First-principles data

Compound	Space group	System	Theory	Remark	Result
NaCN4H3O	Pmma	sheet, number of layers: 2	r2SCAN	doubtful	me* 4.24 m0
Mg3Ir2ZnSi2	P3m1	neutral Mg-on-Ir antisite (site 2 of 2), 32-atom cell, from the pure elements	optB86b-vdW	doubtful: it includes the strain energy of another functional's geometry	formation energy 3.61 eV